Computed values

α-sodium disilicate, at 300 K / r2SCAN meta-GGA / 4ph percentage of the scattering rate of heat-carrying modes: 10 / tunnelling contribution as a percentage of thermal conductivity: 16
novgorodovaite (Ca2(C2O4)Cl2·2H2O), at 300 K / r2SCAN meta-GGA / 4ph percentage of the scattering rate of heat-carrying modes: 8 / tunnelling contribution as a percentage of thermal conductivity: 8
Na3SbO3 in I-43m, no. 217, at 300 K / r2SCAN meta-GGA / 4ph percentage of the scattering rate of heat-carrying modes: 6
KEuIrH6 in F-43m, no. 216, at 300 K / r2SCAN meta-GGA / 4ph percentage of the scattering rate of heat-carrying modes: 29 / tunnelling contribution as a percentage of thermal conductivity: 1
LiAlB14 in Imma, no. 74, at 600 K / r2SCAN meta-GGA / 4ph percentage of the scattering rate of heat-carrying modes: 33 / tunnelling contribution as a percentage of thermal conductivity: 38
SrCu3Sn4O12 in Im-3, no. 204, at 600 K / r2SCAN meta-GGA / 4ph percentage of the scattering rate of heat-carrying modes: 8
Cs2UO2Br4 in P21/c, at 300 K / r²SCAN+rVV10 / 4ph percentage of the scattering rate of heat-carrying modes: 12 / tunnelling contribution as a percentage of thermal conductivity: 31
berlinite (aluminum phosphate), at 300 K / r2SCAN meta-GGA / 4ph percentage of the scattering rate of heat-carrying modes: 5 / tunnelling contribution as a percentage of thermal conductivity: 8